Computed values

According to DFT-r2SCAN, Al6P5As in C222, #21 has a hole effective mass mh* harmonically averaged over directions of 0.347 m₀. According to DFT-PBEsol, PbFCl in P6_3/mmc, #194 (uniaxial ε_[0001] = +1%, ε⊥ = 0) has a hole effective mass mh* harmonically averaged over directions of 0.819 m₀, a strain-induced change in total energy of 0.061 meV/atom and a uniaxial tensile stress (negative in compression) of 0.454 GPa. According to DFT-PBE, Mg4TeSe3 in R3m, #160 ((0001) plane strained biaxially by -2%) has a hole effective mass mh* harmonically averaged over directions of 0.478 m₀, a strain-induced change in total energy of 5.630 meV/atom and an average in-plane stress (tensile positive) of -1.604 GPa. At the PBEsol+D3 level, Mg2GaAl3O8 in C2/m, #12 (remark: doubtful) shows a hole effective mass mh* harmonically averaged over directions of 1.061 m₀. According to DFT-PBEsol, HfTi3O8 in Pmmm, #47 has a hole effective mass mh* harmonically averaged over directions of 2.316 m₀. According to DFT-PBE, W2MoO9 in Cmmm, #65 (+1.5% uniaxial deformation along [010]) (remark: doubtful: the gap is so narrow that the bands may be inverted) has a hole effective mass mh* harmonically averaged over directions of 1.912 m₀. According to DFT-PBE, InAlO3 in R-3 has a hole effective mass mh* harmonically averaged over directions of 1.944 m₀. According to DFT (LDA), Sr2HfTiO6 in Amm2, #38 (remark: doubtful) has a hole effective mass mh* harmonically averaged over directions of 1.305 m₀. At the DFT-r2SCAN level, Cd2MgSSe2 in I-4m2 shows a hole effective mass mh* harmonically averaged over directions of 0.393 m₀, a G_Hill of 16.56 GPa, a Hill Young's modulus EH of 45.04 GPa, an elastic tensor component C11 of 81.82 GPa and an elastic tensor component C12 of 32.20 GPa. At the DFT (LDA) level, Sn2AsF in Pmn2_1, #31 (remark: doubtful: the gap is so narrow that the bands may be inverted) shows a hole effective mass mh* harmonically averaged over directions of 0.503 m₀. At the GLLB-SC level, Y2PF3 in Cmmm, #65 (P = 4 GPa) shows a hole effective mass mh* harmonically averaged over directions of 3.181 m₀. According to DFT (LDA), ZnSnO2 in P4mm, #99 (remark: doubtful) has a hole effective mass mh* harmonically averaged over directions of 0.959 m₀. At the PBE+rVV10L level, ZnAl2S4 in Fd-3m shows a hole effective mass mh* harmonically averaged over directions of 0.637 m₀. At the DFT-r2SCAN level, SnSiO4 in Cc, #9 (-1% uniaxial deformation along [100]) (remark: doubtful) shows a hole effective mass mh* harmonically averaged over directions of 5.234 m₀. At the r²SCAN+rVV10 level, InGaS2 in P6_3mc, #186 shows a hole effective mass mh* harmonically averaged over directions of 0.356 m₀. At the RPBE level, Al2AsSb in P3m1, #156 (remark: doubtful: the gap is so narrow that the bands may be inverted) shows a hole effective mass mh* harmonically averaged over directions of 0.202 m₀.